Within DD-PBE0 on HSE06 geometries, a complex of Li substituting for Al and a N monovacancy in AlN (charge -2, spin 1/2, about Cs symmetry, nucleus: N with 4 Al at 1.86 to 1.94 Å, 4.79 Å from the atom with the most spin, mean of 2 alike) is found to have an isotropic hyperfine parameter A_iso of ¹⁴N of 24.8 MHz, a ¹⁴N dipolar HFCC A_dip (A∥ = A_iso + 2A_dip) of 1.92 MHz, a ¹⁴N quadrupole coupling constant e²qQ/h of 0.13 MHz and a Voronoi spin population of the atom of 0.050 electrons.